[ωB97M-V//ωB97X-D3(BJ)] gas-phase reaction of Rh(CH₂CHCH₂)(CO)₂ with SiH₄ giving the oxidative-addition product RhH(CH₂CHCH₂)(SiH₃)(CO)₂ (remark: this method missed its lab check on transition metals' reaction enthalpies): enthalpy of reaction at 298 K = -18.3 kJ/mol, molar Gibbs energy change on reaction at 100 °C and a pressure of 1 bar = 34.9 kJ/mol, molar Gibbs energy change on reaction at 200 °C and a pressure of 1 bar = 49.4 kJ/mol, molar Gibbs energy change on reaction at 300 °C and a pressure of 1 bar = 63.6 kJ/mol, molar Gibbs energy change on reaction at 400 °C and a pressure of 1 bar = 77.7 kJ/mol
[r²SCAN] Sb-doped Si₃Ge (P-4m2, 0.521% of Si sites substituted, 1.9×10²⁰ cm⁻³), ordered alloy, periodic neutral dopants, 2Si+2Ge neighbor site, undoped r2SCAN lattice parameters, site sym. mm2, w/o SOC (remark: the same calculation in HSE06 missed its lab check; another form is close in energy, and other methods may prefer it): optical mass m_opt of the unperturbed host bands filled to the same electron concentration = 0.450 m_e, unscreened plasma energy E_p for an equal density of conduction electrons in the frozen band structure of the undoped crystal = 0.759 eV